Computed values

Q: What does r²SCAN+rVV10 give for a hole trapped by its own lattice distortion in NbS4 (space group #15) (remark: no self-trapped carrier was found)?
A: The self-trapping energy EST is 0.00 eV.